DFT results

| formula | system | method | remark | O 1s binding energy shift without final-state effects, relative to the O average in the defect-free film [eV] | defect-induced initial-state shift in the O 1s binding energy of the same atom [eV] |
|---|---|---|---|---|---|
| InGaZnO$_4$ (amorphous, quench rate = 3 K/ps) | O atom (bonded to 1 In, 1 Ga and 1 Zn; 3.11 Å from the defect) at interstitial H (charge -1; as H on metal; nearest metals Zn at 1.6 Å, Zn at 1.7 Å, Ga at 2.7 Å, In at 2.9 Å and In at 3.3 Å) | r2SCAN | not checked against measurements; a learned potential made the glass; usually not the lowest form at this charge; without the cell's charged background, about 0.2 eV higher per unit of positive charge; with the core hole its sign may differ | -0.67 | -0.14 |
| amorphous In-Ga-Zn-O (In:Ga:Zn = 1:3:6) | O atom (bonded to 2 In, 1 Ga and 1 Zn; 2.65 Å from the defect) at an O vacancy holding one H (charge -1; as H on metal; the missing O was bonded to 2 In, 1 Ga and 1 Zn; nearest metals In at 2.0 Å, Zn at 2.0 Å, Ga at 2.5 Å, In at 2.6 Å and Zn at 3.1 Å) | r2SCAN | not checked against measurements; a learned potential made the glass; the structure isn't a minimum in HSE06; metals trap two of the electrons, and in HSE06 such forms are almost never as stable as charge +1; includes a lasting rearrangement of the glass; without the cell's charged background, about 0.2 eV higher per unit of positive charge; with the core hole its sign may differ | -0.37 | 0.15 |
| amorphous InZnO_x (In/Zn = 1/3) | O atom (bonded to 4 Zn; 2.65 Å from the defect) at an O vacancy holding one H (charge -1; as H on metal; the missing O was bonded to 1 In and 3 Zn; nearest metals Zn at 1.5 Å, Zn at 1.7 Å, Zn at 1.8 Å, Zn at 2.6 Å and Zn at 2.9 Å) | r2SCAN | not checked against measurements; a learned potential made the glass; metals trap two of the electrons, and in HSE06 such forms are almost never as stable as charge +1; without the cell's charged background, about 0.2 eV higher per unit of positive charge; with the core hole its sign may differ | 0.29 | 0.35 |
| amorphous In-Ga-Zn-O (In:Ga:Zn = 3:1:2) | O atom (bonded to 1 In, 1 Ga and 1 Zn; 2.85 Å from the defect) at an O vacancy holding one H (charge -1; as H on metal; the missing O was bonded to 2 In and 1 Ga; nearest metals Ga at 1.8 Å, In at 2.2 Å, In at 2.4 Å, Ga at 3.4 Å and Zn at 3.5 Å) | r2SCAN | not checked against measurements; a learned potential made the glass; it may ionize in a larger cell; metals trap two of the electrons, and in HSE06 such forms are almost never as stable as charge +1; without the cell's charged background, about 0.2 eV higher per unit of positive charge; with the core hole its sign may differ | -0.01 | -0.24 |
| amorphous In-Ga-Zn oxide (In:Ga:Zn = 3:1:1) | O atom (bonded to 4 In; 2.68 Å from the defect) at an O vacancy holding one H (charge +1; as H on metal; the missing O was bonded to 1 In and 3 Zn; nearest metals Zn at 2.0 Å, Zn at 2.1 Å, Zn at 2.4 Å, In at 2.5 Å and In at 3.0 Å) | r2SCAN | not checked against measurements; a learned potential made the glass; without the cell's charged background, about 0.2 eV higher per unit of positive charge; with the core hole its sign may differ | 0.29 | 0.04 |
| amorphous In-Ga-Zn-O (In:Ga:Zn = 1:3:2) | O atom (bonded to 1 In, 2 Ga and 1 Zn; 2.41 Å from the defect) at an O vacancy holding two H (charge 0; as two H on metals; the missing O was bonded to 2 In and 1 Ga; nearest metals In at 1.8 Å, Ga at 1.8 Å, In at 2.3 Å, Ga at 3.1 Å and Ga at 3.2 Å) | r2SCAN | not checked against measurements; a learned potential made the glass; with the core hole its sign may differ | 0.47 | 0.29 |
| amorphous In-Ga-Zn-O (In:Ga:Zn = 1:1:2) | O atom (bonded to 1 In, 1 Ga and 2 Zn; 3.80 Å from the defect) at an O vacancy holding one H (charge -1; as H on metal; the missing O was bonded to 1 Ga and 2 Zn; nearest metals Zn at 1.6 Å, Zn at 1.9 Å, Ga at 2.0 Å, Zn at 2.9 Å and Ga at 3.3 Å) | r2SCAN | not checked against measurements; a learned potential made the glass; it may ionize in a larger cell; metals trap two of the electrons, and in HSE06 such forms are almost never as stable as charge +1; without the cell's charged background, about 0.2 eV higher per unit of positive charge; with the core hole its sign may differ | 0.23 | 0.01 |
| amorphous In-Ga-Zn-O (In:Ga:Zn = 4:2:3) | O atom (bonded to 1 In and 2 Ga; 3.16 Å from the defect) at an O vacancy holding two H (charge 0; as two H on metals; the missing O was bonded to 2 In and 2 Ga; nearest metals Ga at 1.7 Å, Ga at 2.2 Å, In at 2.4 Å, In at 2.4 Å and Zn at 3.6 Å) | r2SCAN | not checked against measurements; a learned potential made the glass; with the core hole its sign may differ | 0.65 | 0.15 |